Calculated properties

Tl2PtCl4Br2 [I4/mmm, No. 139]
functional: PBEsol
formation enthalpy: -0.79 eV atom⁻¹

Mg4IrCu [P4/mmm, No. 123]
functional: PET-OMat-S (machine-learned potential)
formation enthalpy: -0.19 eV atom⁻¹

Bi2Ge3O9 [P6_3/m, No. 176]
functional: LDA
remark: doubtful: it includes the strain energy of another functional's geometry
formation enthalpy: -1.76 eV atom⁻¹

Mn3C2 [R-3c, No. 167]
functional: PBEsol
remark: doubtful: two programs disagree under PBEsol
formation enthalpy: -0.09 eV atom⁻¹

Ti5V3Al2N6 [P3m1, No. 156]
functional: PBEsol
formation enthalpy: -1.42 eV atom⁻¹

Rh2AgSi [P4/mmm, No. 123]
functional: r2SCAN
formation enthalpy: -0.48 eV atom⁻¹

La2YScO6 [P-6m2, No. 187]
functional: HSE06
formation enthalpy: -3.40 eV atom⁻¹

BaRh6Si4 [P-6m2]
functional: TM
formation enthalpy: -0.86 eV atom⁻¹

Zr6AlGaP [P-6, No. 174]
functional: r2SCAN
formation enthalpy: -0.74 eV atom⁻¹

ZnHg3Se4 [Cm]
functional: r2SCAN
formation enthalpy: -0.38 eV atom⁻¹

Nb2Si3C5 [P3m1, No. 156]
functional: r2SCAN
formation enthalpy: -0.03 eV atom⁻¹

CsCl-type VRu
functional: BLYP
remark: doubtful: it includes the strain energy of another functional's geometry
formation enthalpy: -0.20 eV atom⁻¹

Sn6CuAg5 [R-3, No. 148]
functional: PET-MAD-S 1.6 (machine-learned potential)
formation enthalpy: 0.10 eV atom⁻¹

CuMnBiSe3 [P2_1/m, No. 11]
functional: PBEsol
remark: not the ground state
formation enthalpy: -0.24 eV atom⁻¹

PtNb2Se6 [C2/m, No. 12]
functional: rev-vdW-DF2
remark: doubtful: it includes the strain energy of another functional's geometry
formation enthalpy: -0.68 eV atom⁻¹

In5N4P [R3m]
functional: r²SCAN+D4+SOC
formation enthalpy: -0.08 eV atom⁻¹

Fe2Rh8Zn2SnPb3 [I4/mmm]
functional: MACE-MPA-0 (machine-learned potential)
formation enthalpy: -0.15 eV atom⁻¹

Ca5Ag [P4/mmm]
functional: LDA
remark: doubtful: it includes the strain energy of another functional's geometry
formation enthalpy: -0.07 eV atom⁻¹

Bi4Ta2O11 [P-1, No. 2]
functional: TM
remark: doubtful: it includes the strain energy of another functional's geometry
formation enthalpy: -2.03 eV atom⁻¹

Ca2ScPd3 [P4/mmm]
functional: PET-OMAD-S (machine-learned potential)
formation enthalpy: -0.73 eV atom⁻¹

Sr3CaAu2O4Cl2 [Pm, No. 6]
functional: r2SCAN
formation enthalpy: -2.33 eV atom⁻¹

Ba3Ga4Si2 [C2/m]
functional: r²SCAN+D3(BJ)
remark: doubtful: it includes the strain energy of another functional's geometry
formation enthalpy: -0.59 eV atom⁻¹

NbNi2Al5 [I4/mmm, No. 139]
functional: HSE06
remark: doubtful: it includes the strain energy of another functional's geometry
formation enthalpy: -0.60 eV atom⁻¹

Sr2AlGeAs [P2_1/m, No. 11]
functional: r2SCAN
formation enthalpy: -0.85 eV atom⁻¹

NaGaSe2 [I-42d, No. 122]
functional: SOGGA
formation enthalpy: -0.78 eV atom⁻¹

Ca2PtRhSi2 [P2_1/m, No. 11]
functional: PBEsol
formation enthalpy: -0.85 eV atom⁻¹

ZrTiO4 [P-42_1m, No. 113]
functional: PBEsol
formation enthalpy: -3.27 eV atom⁻¹
lab value: ZrTiO4 (Pbcn): formation enthalpy = -2024.1 kJ/mol (298 K)

Na5LiBi2O8 [Cmmm, No. 65]
functional: PBEsol
remark: doubtful: it relaxed to a cell whose proportions differ from the given one's by over 8%
formation enthalpy: -1.41 eV atom⁻¹

Sb6S4Se2Te3 [Cm, No. 8], two-dimensional structure, 1 layer
functional: LDA
remark: doubtful: it includes the strain energy of another functional's geometry
formation enthalpy: -0.20 eV atom⁻¹

Hf2Au8Zn [Immm, No. 71]
functional: r2SCAN
formation enthalpy: -0.37 eV atom⁻¹

K2SCl6 [Fm-3m]
functional: PBEsol+D3(BJ)
formation enthalpy: -1.41 eV atom⁻¹

ZnCdTaN3 [C2/m]
functional: HSE06
remark: doubtful: it includes the strain energy of another functional's geometry
formation enthalpy: -0.27 eV atom⁻¹